Calculations on ordered Mo0.5W0.5O3 in P4mm, no. 99 (-0.8% uniaxial strain parallel to [110]) with r²SCAN yield an average Poisson strain of 0.205 %.
With OFR2, we obtain for Ni3Si in Pm-3m an average DOS within approximately ±0.2 eV of the Fermi level of 0.559 states/eV per atom and a mean carrier speed at the Fermi energy of 1.526 10⁵ m/s.